Calculated properties

amorphous In-Ga-Zn-O (In:Ga:Zn = 3:2:1), O atom (bonded to 3 In and 1 Zn; 2.83 Å from the defect) at interstitial H (charge -1; as a hydroxyl; nearest metals Ga at 2.3 Å, In at 2.5 Å, Ga at 2.5 Å, In at 2.6 Å and In at 2.9 Å) | r2SCAN (remark: not checked against measurements; a learned potential made the glass; metals trap two of the electrons, and in HSE06 such forms are almost never as stable as charge +1; includes a lasting rearrangement of the glass; without the cell's charged background, about 0.2 eV higher per unit of positive charge; with the core hole its sign may differ) | ΔEB(O 1s, initial state) with respect to the pristine-film O average 0.32 eV | initial-state oxygen 1s core-electron binding energy minus that of the same atom without the defect 0.07 eV